First-principles data

* bare monoclinic HfO2(-111), one impact of a neutral 5 eV Cl atom, incident along the normal, aimed at a point 0.1 Å from the highest Hf atom, on a line that passes 1.69 Å from O at the top and 0.10 Å from Hf 0.9 Å below the top, slab at 0 K: r2SCAN molecular dynamics (remark: one trajectory, not a mean) maximum depth d_max of Cl below the topmost host atom (negative above it) -0.94 Å, minimum over time of the distance from the projectile to the nearest Hf atom 1.86 Å, minimum over time of the distance from the projectile to the nearest O atom 2.01 Å, max. recoil KE of any O slab atom 0.52 eV, max. recoil KE of any Hf slab atom 2.12 eV